According to rev-vdW-DF2, the band of the symmetric N-C stretch of CH3 bonded to N (3 modes per cell) at the reacting site before the step O-Mo(NMe2)3* → O-MoH(NMe2)2* + MeN=CH2 (earlier: Mo(NMe2)4 binds at O-H and loses NMe2 as HNMe2) on low-cristobalite SiO2(101) (single-silanol coverage: 4.9 nm⁻²) (1.6 nm² per periodic cell) (remark: such values missed their lab check in r2SCAN+rVV10) has an intensity-weighted average harmonic wavenumber of 910 cm^-1.